Simulation summary

Q: What does r2SCAN+rVV10 on rescaled r2SCAN geometries give for Ar trapped at a vacancy in Ti (space group #194) (vacancies in equilibrium, under 1 bar of Ar, if no compound forms) (remark: not checked against measurements)?
A: The log₁₀ ceq (dissolved Ar atoms per host atom, T = 100 °C) is -83.6, the log₁₀ ceq (dissolved Ar atoms per host atom, T = 400 °C) is -48.6 and the log₁₀ ceq (dissolved Ar atoms per host atom, T = 800 °C) is -32.3.